* Sn4SeTe3 (R-3m): DFT-PBEsol volume per atom 30.4 A^3/atom
* orthorhombic PbPt2O3 (Cmmm): DFT-PBEsol volume per atom 15.1 A^3/atom
* PbZnGeSe4 (I-4): PET-MAD-S 1.6+D3(BJ) (machine-learned potential) volume per atom 29.1 A^3/atom
* monoclinic Ni2AuAg (C2/m), spins antiparallel between neighbouring (010) planes: DFT-PBE volume per atom 14.5 A^3/atom
* rhombohedral Ge2BiSbTe5 (R3m): rev-vdW-DF2 volume per atom 31.3 A^3/atom
* trigonal WMo3S4Se4 (P3m1), ε_biax = -2% in the (0001) plane: r2SCAN+D3(BJ) volume per atom 18.5 A^3/atom
* rhombohedral Ni4GeSi3 (R3), ε_biax = +1% in the (0001) plane: DFT-r2SCAN volume per atom 11.6 A^3/atom
* cubic LiPdIn2 (Fm-3m): PET-MAD-S 1.6 (machine-learned potential) volume per atom 17.6 A^3/atom